{"compound": "MoCoGa", "space_group": "F-43m", "system": "(110) surface, 11.8 Å film", "method": "mBEEF", "remark": "doubtful: it includes the strain energy of another functional's geometry", "specific surface energy [J m-2]": 2.7}
{"compound": "As2Ni3Sb2", "space_group": "#14", "system": "(010) slab, 9.5 Å film", "method": "BEEF-vdW", "remark": "doubtful: it includes the strain energy of another functional's geometry", "specific surface energy [J m-2]": 0.8}
{"compound": "BW2", "space_group": "#140", "system": "(101) slab, 9.0 Å film", "method": "DFT-PBEsol", "specific surface energy [J m-2]": 3.7}
{"compound": "Pb7Se6Te", "space_group": "#12", "system": "(001) slab, 9.6 Å film", "method": "HISS", "remark": "doubtful: it includes the strain energy of another functional's geometry", "specific surface energy [J m-2]": 0.3}
{"compound": "YCuP", "space_group": "P-6m2", "system": "(11-20) surface, 5.8 Å film", "method": "HISS", "remark": "doubtful: it includes the strain energy of another functional's geometry", "specific surface energy [J m-2]": 1.5}
{"compound": "La2PdRh2", "space_group": "#127", "system": "(100) slab, 11.0 Å film", "method": "DFT-HSE06", "remark": "doubtful: it includes the strain energy of another functional's geometry", "specific surface energy [J m-2]": 1.0}
{"compound": "Ti8C2N", "space_group": "C2/m", "system": "(001) surface, 4.5 Å film", "method": "DFT-PBEsol", "specific surface energy [J m-2]": 2.0}
{"compound": "TaNb2O6", "space_group": "P42/mnm", "system": "(001) surface, 4.4 Å film", "method": "r2SCAN+D3(BJ)", "specific surface energy [J m-2]": 1.8}